reactant complex of the gas-phase ligand exchange Ni(acac)2 + AlI3 → Ni(acac)I + Al(acac)I2, triplet; acac: acetylacetonate
functional: ωB97X-D3(BJ)
d(Ni–O) for the bond broken by the reaction: 2.05 Å
Mayer bond index of the Ni-O bond that the reaction cleaves: 0.77
d(Al–I) for the bond broken by the reaction: 2.53 Å
Mayer bond index of the Al-I bond that the reaction cleaves: 0.92
Ni-I internuclear distance for the bond formed in going from reactants to products: 2.67 Å
Mayer bond order for the nickel–iodine bond established in the course of the reaction: 0.50